1. short-circuited SrRuO3/BaTiO3/SrRuO3 (001) capacitor with a tetragonal P4mm film and SrO-terminated electrodes, monodomain ferroelectric of 17 cation planes with TiO2 terminations, biaxially strained by -2%, cubic-perovskite-type SrRuO3 epitaxially strained to it, atomically sharp interfaces: HSE06 band edges on the r²SCAN+rVV10 line-up (remark: this method missed its lab check; sensitive to spin; a band edge is near the Fermi level in r2SCAN+rVV10, so carriers may spill into the film) EC − EF at the interface that the polarisation points away from 1.78 eV, electron injection barrier at the electrode to which the polarization points 0.54 eV, hole injection barrier at the electrode from which the polarization points away 1.60 eV, depth of the valence-band maximum below the electrode Fermi level (P toward the interface) 2.84 eV
2. short-circuited SrRuO3/PbTiO3/SrRuO3 (001) capacitor with a tetragonal P4mm film and RuO2-terminated electrodes, monodomain ferroelectric of 17 cation planes with PbO terminations, biaxially strained by -2%, cubic-perovskite-type SrRuO3 epitaxially strained to it, atomically sharp interfaces: RPBE on r²SCAN+rVV10 geometries (remark: the same calculation in HSE06 missed its lab check; sensitive to spin; carriers spilled into the film in r2SCAN+rVV10, so barriers and fields reflect a pinned band edge, not the interface) EC − EF at the interface that the polarisation points away from 1.30 eV, electron injection barrier at the electrode to which the polarization points -0.31 eV, hole injection barrier at the electrode from which the polarization points away 0.48 eV, depth of the valence-band maximum below the electrode Fermi level (P toward the interface) 2.09 eV
3. a shorted capacitor of wurtzite Al0.67Sc0.33N (0001) between SrO-ended SrNbO3(001) electrodes, 8 cation planes thick, ordered alloy with zigzag chains of the rarer cation, cubic perovskite SrNbO3 strained to fit the film, abrupt single-domain model: RPBE on r²SCAN+rVV10 geometries (remark: the same calculation in HSE06 missed its lab check; an electrode reconstructed; carriers spilled into the film in r2SCAN+rVV10, so barriers and fields reflect a pinned band edge, not the interface) EC − EF at the interface that the polarisation points away from 1.21 eV, electron injection barrier at the electrode to which the polarization points -0.94 eV, hole injection barrier at the electrode from which the polarization points away 0.87 eV, depth of the valence-band maximum below the electrode Fermi level (P toward the interface) 3.01 eV
4. short-circuited TiC(111)/wz-AlN(0001)/TiC(111) heterostructure with each electrode terminated by its C plane, 8-cation-layer monodomain film, abrupt interfaces, NaCl-type TiC strained to match: PBEsol in Quantum ESPRESSO on r²SCAN+rVV10 geometries (remark: the same calculation in HSE06 missed its lab check) EC − EF at the interface that the polarisation points away from 1.02 eV, electron injection barrier at the electrode to which the polarization points 3.45 eV, hole injection barrier at the electrode from which the polarization points away 3.25 eV, depth of the valence-band maximum below the electrode Fermi level (P toward the interface) 0.82 eV